1. Ni₇Rh₃ [No. 12], biaxially strained by +1% in the (100) plane: PBEsol maximum first-shell bond length around rhodium 2.593 angstrom, strain perpendicular to the (100) plane -0.688 %
2. CaRhSe₃ [No. 63]: r2SCAN maximum first-shell bond length around rhodium 2.516 angstrom
3. Rh3ReAs4 [Pm], +1% biaxial strain in the (001) plane: r2SCAN maximum first-shell bond length around rhodium 3.061 angstrom, strain perpendicular to the (001) plane -1.088 %
4. CoRh₃Sc₂Sn₂ [No. 69], uniaxial [100] strain of +3%: r2SCAN maximum first-shell bond length around rhodium 3.003 angstrom, mean strain normal to the load axis -1.052 %